First-principles data

| Compound | System | Theory | Remark | Result |
|---|---|---|---|---|
| the reaction RuO(C2H5)F3* → RuOF3* + C2H5* on Ru(0001) | - | r²SCAN+rVV10//rev-vdW-DF2 | the same calculation in rev-vdW-DF2 missed its lab check; further bonds break past the saddle | energy barrier for the surface reaction from the adsorbed initial state 0.60 eV |
| MoO_ads → Mo_ads + O_ads on the (111) surface of molybdenum | - | RPBE//rev-vdW-DF2 | - | energy barrier for the surface reaction from the adsorbed initial state 0.80 eV |
| bond scission of adsorbed CH2CHCHC that gives CHCHCHC* and H* on iridium (111) | - | RPBE//rev-vdW-DF2 | - | energy barrier for the surface reaction from the adsorbed initial state 0.60 eV |
| the reaction CH2CHCH2* → CH2CHCH* + H* on Co/Si-terminated CoSi(100) precovered with 13.7 Si per nm² | 1.17 nm² cell | rev-vdW-DF2 | this method missed its lab check on clean surfaces' barriers; the surface itself rearranges; the layer rearranges into a higher form than its reference, and a lower one may exist; the barrier may be far too high, as the path may not begin at the reactant's lowest pose | energy barrier for the surface reaction from the adsorbed initial state 2.07 eV |
| *HCOOH → *COOH + *H on Rh(111) predosed with chlorine to 6.0 atoms nm⁻² | 1.01 nm² cell | optB88-vdW//rev-vdW-DF2 | the same calculation in rev-vdW-DF2 missed its lab check on clean surfaces' barriers | energy barrier for the surface reaction from the adsorbed initial state 0.60 eV; reverse E_a relative to isolated adsorbed products 0.80 eV |
| the reaction SiI2N(CH3)2* → N(CH3)2* + SiI2* on Si-terminated TiSi(210) (axes b < c < a) | - | r²SCAN+rVV10//rev-vdW-DF2 | the same calculation in rev-vdW-DF2 missed its lab check; the barrier may be too low, as DFT didn't follow the whole path | energy barrier for the surface reaction from the adsorbed initial state 1.51 eV |
| COOH* → CO2* + H* on Al/Sc-terminated Al3Sc(111) | - | r²SCAN+rVV10//rev-vdW-DF2 | the same calculation in rev-vdW-DF2 missed its lab check | energy barrier for the surface reaction from the adsorbed initial state 0.84 eV |
| dissociation of SiCl3OCH(CH2N(CH3)2)(CH3)* into SiCl2OCH(CH2N(CH3)2)(CH3)* and Cl* on Si-terminated NiSi2(111) | - | rev-vdW-DF2 | this method missed its lab check | energy barrier for the surface reaction from the adsorbed initial state 0.55 eV; E_a,app (from the gas-phase reactant) -0.60 eV |
| Ti(C2H4)Cl3* decomposition to TiCl3* + C2H4* on an Al-terminated γ-TiAl(110) slab | - | optB88-vdW//rev-vdW-DF2 | the same calculation in rev-vdW-DF2 missed its lab check; the top lies below the separated reactants or products | energy barrier for the surface reaction from the adsorbed initial state 0.59 eV |
| bond scission of adsorbed CH3NCH2 that gives CH3NCH* and H* on copper (111) | - | rev-vdW-DF2 | this method missed its lab check | energy barrier for the surface reaction from the adsorbed initial state 1.07 eV; E_a,app (from the gas-phase reactant) 0.29 eV |
| reaction Al(iPr-amd)(CH3)* → Al(iPr-amd)* + CH3* on Al-terminated θ-CuAl2(001) | iPr-amd: N,N'-diisopropylacetamidinate | rev-vdW-DF2 | this method missed its lab check | energy barrier for the surface reaction from the adsorbed initial state 0.70 eV |
| dissociation of Mo(NH2)Cl3* into MoCl3* and NH2* on Mo/N-terminated β-Mo2N(001) | - | RPBE//rev-vdW-DF2 | - | energy barrier for the surface reaction from the adsorbed initial state 1.17 eV |